DFT results

Formula	System	Method	Remark	Shortest F_ads–W_surf bond distance [Å]	Shortest C_ads–W_surf bond distance [Å]	Largest C-F bond length change upon adsorption [Å]
CF$_2$ on W(110) bearing a (2×1) half layer of O at threefold sites	not dissociated, surface concentration 0.88E14 cm-2	r2SCAN+rVV10	at best metastable, as a reacted form is lower in r2SCAN+rVV10	2.32	2.10	0.182